Calculated properties

Zr3Si2 (P4/mbm)
functional: DFT (r2SCAN)
reflectance (450 nm): 44 %
reflectance (550 nm): 49 %
reflectance (633 nm): 51 %
reflectance (650 nm): 52 %

Mg2In6Ga (C2/m)
functional: DFT (r2SCAN)
reflectance (450 nm): 88 %
reflectance (550 nm): 86 %
reflectance (633 nm): 86 %
reflectance (650 nm): 86 %